{"formula": "SrCaCd4Se6", "sg": "No. 5", "xc": "DFT (PBEsol)", "computed band gap [eV]": 0.84}
{"formula": "InAl5N4As2", "sg": "No. 146", "case": "+2.4% (0001) biaxial strain", "xc": "r2SCAN meta-GGA", "volume [Å³ per atom]": 16.3}